DFT results

1. BaCu2O2 (space group I41/amd), Co substituting for Cu, 1 in 12: CAM-B3LYP computed widest gap near the Fermi level 4.772 eV, computed gap between filled and empty levels 4.772 eV, net spin moment of the cell 2 μB, largest spin moment on one atom 1.861 μB
2. intermetallic BaPt4Pd8 (space group No. 12), Pd_{Pt}⁰, pure-element reservoirs, 26-atom supercell: HSE06 (remark: doubtful: it includes the strain energy of another functional's geometry) formation energy 0.22 eV
3. Al5N4As (space group No. 8), In_{Al} (next to 4 N), sublattice concentration 1/15: PET-MAD-S 1.6 (machine-learned potential) substitution energy 2.82 eV
4. intermetallic CaAg2Sn (space group No. 59), Sr_{Ca}, sublattice concentration 1/8: SevenNet-0 (machine-learned potential) substitution energy 0.21 eV
5. BaCu4O4 (barium copper oxide) (space group No. 125): PBEsol density of states within about 0.4 eV of the Fermi level 0.819 states/eV per atom, spin polarisation near the Fermi level -23.61 %, largest spin moment on one atom 0.310 μB
6. V4MoAl (space group P4/mmm): r²SCAN lattice constant a 3.079 Å, lattice constant c 8.816 Å
7. VFe2Zn3 (space group P4/mmm): HISS (remark: doubtful: the cell isn't fully relaxed) computed band gap 0.00 eV
8. intermetallic CaHgSn, slab cut parallel to the (10-10) plane, ~8 Å thick: r²SCAN work function 4.15 eV
9. FePd5 (space group Cmmm), (010) surface, 11.4 Å film: HSE06 magnetic moment 0.91 μB/atom
10. chalcopyrite copper aluminum ditelluride, Mo_{Al}, sublattice concentration 1/8: PBEsol net spin moment of the cell 1 μB, largest spin moment on one atom 0.731 μB
11. Lu3Au3Sb4 (lutetium gold antimonide) (space group No. 220), P_{Sb}, sublattice concentration 1/16: HSE06 computed widest gap near the Fermi level 1.016 eV, computed gap between filled and empty levels 1.016 eV
12. La2Pd4Ga3Si (lanthanum palladium gallium silicide) (space group No. 21), Hg_{Ga} (4-fold site), sublattice concentration 1/9: optB88-vdW (remark: doubtful: it includes the strain energy of another functional's geometry) substitution energy 0.14 eV
13. In3Te (indium telluride) (space group No. 123): PBEsol (remark: doubtful) density of states within about 0.2 eV of the Fermi level 0.302 states/eV per atom
14. AgIn2PTe2 (space group No. 119): BEEF-vdW computed band gap 0.00 eV
15. intermetallic Ta3Ru (space group No. 225), Fe_{Ru}, sublattice concentration 1/8: r²SCAN substitution energy 1.59 eV
16. intermetallic MgAg3ZnGa (space group No. 11): PET-OMAD-S (machine-learned potential) volume 16.6 Å³/atom